At the r2SCAN ΔSCF on r2SCAN+rVV10 geometries level, a C atom (in C3H7Cl2Si; bonded to 3 H and C) of the adsorbed product of the step O-H* + Si(nPr)Cl3 → O-Si(nPr)Cl2* + HCl on α-cristobalite SiO₂(101) with 4.9 Q³ silanols/nm² (coverage 0.61 per nm²) (remark: not checked against measurements; the product may have lower forms) shows a core-level C 1s binding-energy shift (relative to C bonded to 3 H and C in gaseous Si(nPr)Cl3) of -0.64 eV, an initial-state part of the C 1s shift (relative to C bonded to 3 H and C in gaseous Si(nPr)Cl3) of 0.04 eV and a final-state (screening) part of the C 1s shift (relative to C bonded to 3 H and C in gaseous Si(nPr)Cl3) of -0.68 eV.